Computed values

Crystal, Space group, Case, Method, Remark, Result
diamond cubic Si, Fd-3m, "Cd on Si's site, in its lowest form at each charge", HSE06 hybrid DFT, the spin is unsure; a charge isn't stable at this strain, transition level above the valence band top at -2% biaxial strain in the (001) plane in the most favourable orientation (+1/0) -0.030 eV; transition level above the valence band top at +2% biaxial strain in the (001) plane in the most favourable orientation (+1/0) -0.004 eV
3C-SiC, -, "pair made of Si-site P and a C monovacancy, ground-state configuration in each charge state", HSE06 hybrid DFT, it may have changed its form; not checked against measurements, transition level above the valence band top at -2% biaxial strain in the (001) plane in the most favourable orientation (+2/+1) 0.797 eV